We ran DFT (PBEsol) on Al4N3P (space group Pm) and found that its polycrystalline longitudinal sound velocity is 9.336 km/s, its transverse acoustic velocity vT in polycrystalline form is 5.215 km/s and its elastic-constant Debye temperature TD is 745.1 K.